According to r²SCAN+rVV10, 2H-VSe2 has a formation energy of -0.85 eV/atom.
At the r²SCAN+U level, CuB2O4 (C2/c, monoclinic) shows a formation energy of -2.07 eV/atom.
At the r²SCAN level, Mn3Ni2Be20Al5 (Imm2) shows a formation energy of -0.25 eV/atom.
At the r²SCAN level, Y2Zn2TaN5 (P1) shows a formation energy of -1.16 eV/atom.
At the r²SCAN level, IrAsS3 (Pnma, orthorhombic) shows a formation energy of -0.42 eV/atom.
According to r²SCAN, Sr3O(O2)3 (P6_3/mcm, hexagonal) has a formation energy of -1.76 eV/atom.
Measurements on BaSO4 (Pnma) find a formation enthalpy of -1473 kJ/mol (barite, 298 K). According to r²SCAN, BaSO4 (Pnma) has a formation energy of -2.45 eV/atom.
According to r²SCAN, CaLaNi4Pt6 (P6/mmm, hexagonal) has a formation energy of -0.61 eV/atom.
According to r²SCAN, Zn2AsN3 (Imm2, orthorhombic) has a formation energy of -0.06 eV/atom.
At the r²SCAN level, Cs3GeTeS3 (C2/m) shows a formation energy of -1.09 eV/atom.
According to r²SCAN+rVV10, V3PdSb3 (P3_112, trigonal) has a formation energy of -0.30 eV/atom.
According to r²SCANh, Ca4VO5 (R-3m) has a formation energy of -3.06 eV/atom.
According to r²SCAN, La2Mg3N4 (P6_3/mmc, hexagonal) has a formation energy of -1.12 eV/atom.
At the r²SCAN+rVV10 level, La2PtP2O2 (P-42_1m, tetragonal) (non-spin-polarized) shows a formation energy of -2.47 eV/atom.
According to r²SCAN, Y2CoVN4 (P2_1/c, monoclinic) has a formation energy of -1.26 eV/atom.
At the r²SCAN level, NbCrCo2 (F-43m, cubic) shows a formation energy of 0.18 eV/atom.
According to HSE06+D3, HfMoO5 (Pnma) has a formation energy of -2.58 eV/atom.
According to r²SCAN+rVV10, Bi2ZnZrO6 (Cc, monoclinic) has a formation energy of -2.09 eV/atom.
According to r²SCAN, Mg2Mn2SnSb (P4mm) has a formation energy of -0.25 eV/atom.
In the lab, Be3(BO3)2 (phase not stated) shows a formation enthalpy of -3139.3 kJ/mol (298.15 K). At the r²SCAN level, Be3(BO3)2 (R-3c, rhombohedral) shows a formation energy of -2.48 eV/atom.
At the r²SCAN+rVV10 level, La2Mg2Te5 (R-3m, rhombohedral) shows a formation energy of -1.39 eV/atom.
According to r²SCAN+rVV10, Ti3NbP5 (P3m1, trigonal) has a formation energy of -1.07 eV/atom.
According to r²SCAN+rVV10, YBiCo2Se5 (Cmcm, orthorhombic) has a formation energy of -0.71 eV/atom.
At the r²SCAN+rVV10 level, Au2O3Se3S (P-1, triclinic) shows a formation energy of -0.45 eV/atom.
At the r²SCAN level, VCo3Pd2 (C2/m) shows a formation energy of -0.05 eV/atom.
According to r²SCAN, MnRhCuAl2 (I4mm, tetragonal) has a formation energy of -0.56 eV/atom.
According to r²SCAN+rVV10, Sr2SnC3 (C2/m) has a formation energy of -0.40 eV/atom.
According to r²SCAN, Sr2YBiSe5 (Pnma) has a formation energy of -1.76 eV/atom.
Measurements on Al2S3 (P61) find a formation enthalpy of -172.9 kcal/mol (298 K, combustion microbomb calorimetry). At the GGA-PBEsol level, Al2S3 (R-3c, rhombohedral) shows a formation energy of -1.10 eV/atom.
At the r²SCAN+U level, Cu2FeSc2O6 (P2/m, monoclinic) shows a formation energy of -2.36 eV/atom.
At the r²SCAN level, MnScO3 (Cc) shows a formation energy of -2.92 eV/atom.
According to r²SCAN+rVV10, Ru2InSb5 (Pnma) has a formation energy of -0.09 eV/atom.